First-principles data

Q: What does r²SCAN+rVV10//rev-vdW-DF2 give for the surface reaction CH$_{3}$CH$_{2}$I_ads → CH$_{2}$CH$_{2}$I_ads + H_ads on Ru(0001) with 4.9 × 10¹⁴ cm⁻² of preadsorbed C$_{2}$H$_{5}$ (cell cross-section 1.02 nm^2) (remark: the same calculation in rev-vdW-DF2 missed its lab check on clean surfaces' barriers; the layer has a lower arrangement that the search missed; the barrier may be too high, as the path starts above the reactants' lowest state; the search may have missed a lower arrangement of the layer; the clean surface's value is doubtful)?
A: The transition-state energy relative to that on the clean surface, both referenced to the gas phase is 1.61 eV.